Q: What does r2SCAN give for antisite boron on the nitrogen sublattice paired with substitutional beryllium on the boron site in h-boron nitride (remark: B_N–Be_B(+1) may not be converged)?
A: The metastable (2+/1+) double donor level above the valence band is 0.51 eV.

Task: estimate the PBE0 result for substitutional hafnium on the indium site paired with substitutional zirconium on the indium site in bixbyite indium oxide (Ia-3).
Answer: complex binding energy (positive = bound) for (Hf<sub>In</sub>-Zr<sub>In</sub>)<sup>2+</sup> from Hf<sub>In</sub><sup>1+</sup> + Zr<sub>In</sub><sup>1+</sup> -0.28 eV

Task: estimate the r2SCAN result for the (110) surface of Cu2ZnGeSe4 (I-4) (ending in CuGeSe2 over CuZnSe2, from the bulk band edges).
Answer: ionization energy 5.15 eV

Q: What does r2SCAN give for the (011) surface of Li2BaSi (Pmmn) (ending in LiBa over Si)?
A: The outward relaxation of surface Ba atoms relative to the slab center is -0.13 angstrom and the outward relaxation of surface Li atoms relative to the slab center is -0.14 angstrom.

Q: What does HSE06 give for a random alloy of Ba<sub>0.619</sub>Pb<sub>0.381</sub>TiO<sub>3</sub> (P4mm)?
A: The calculated E<sub>g</sub>^SOC is 3.48 eV.

Task: estimate the r2SCAN result for a (100)-oriented monoclinic yttrium oxyhydroxide surface (top layer H, then 2 O, from the bulk band edges).
Answer: electron affinity (EA) 0.54 eV

Q: What does r2SCAN give for a dilute W solute in orthorhombic Ru<sub>5</sub>Si<sub>3</sub> (Pbam) (remark: it replaces Si)?
A: The enthalpy of solution at saturation is -0.52 eV and the ΔV is 4.8 Å³ per solute atom.

Task: estimate the r2SCAN result for a (001)-oriented orthorhombic La<sub>4</sub>Pd<sub>3</sub>Ga surface (Pmm2) (top layer La, then Pd, Pd, La and La and, on the other side, top layer La, then Pd).
Answer: surface energy averaged over both terminations 0.70 J/m² and tensile surface stress averaged over both faces and all in-plane directions 1.3 N/m